DFT results

RhAg2Cu2Al5 (space group Cm) | DFT-LDA (remark: doubtful: it includes the strain energy of another functional's geometry) | E_form -0.32 eV atom⁻¹
monoclinic Ti3Fe2O8 (space group C2/m) | r2SCAN meta-GGA | E_form -2.71 eV atom⁻¹
Ga4Al2PSb5 (space group P3m1), +0.75% uniaxial strain along [1-100] | HSEsol | calculated bandgap energy 0.35 eV
monoclinic Be2Cd3STe4 (space group Cm) | OFR2 | calculated minimum vertical band gap 1.322 eV